First-principles data

HSE gives 87R-silicon carbide (+1.6% biaxial strain in the (0001) plane) (remark: doubtful: the result may have an error that comes from the set-up or the analysis) a hole mass (harmonic mean over directions) of 0.560 m_e. Experimentally, unstrained SiC (phase not stated) has a hole mass of 1 m_e. r2SCAN+D3(BJ) gives triclinic C5H3BrN2O2 (P1, No. 1) (at 4 GPa) (remark: doubtful) a hole mass (harmonic mean over directions) of 2.027 m_e. GFN1-xTB (tight binding) gives wurtzite boron phosphide a hole mass (harmonic mean over directions) of 0.294 m_e. GGA-PBEsol predicts that tetragonal Zn2SnSe4 (I-4, No. 82) has a hole mass (harmonic mean over directions) of 0.207 m_e. GGA-PBEsol predicts that monoclinic K3NaAu2As2 (Pm, No. 6) has a hole mass (harmonic mean over directions) of 1.077 m_e. GGA-PBEsol predicts that cubic CsNa2Sb (Fm-3m, No. 225) has a hole mass (harmonic mean over directions) of 0.201 m_e, a shear modulus (Hill average) of 9.77 GPa, a Young's modulus (Hill average) of 25.07 GPa, an elastic constant C11 of 38.82 GPa and an elastic constant C12 of 9.44 GPa. r2SCAN+rVV10 predicts that C8H8N2Se2 (C2/c) (at 3 GPa) (remark: doubtful) has a hole mass (harmonic mean over directions) of 2.094 m_e. GGA-PBEsol predicts that hexagonal SrNiO3 (P63/mmc) (-3% uniaxial strain along [1-100]) (remark: doubtful) has a hole mass (harmonic mean over directions) of 3.466 m_e.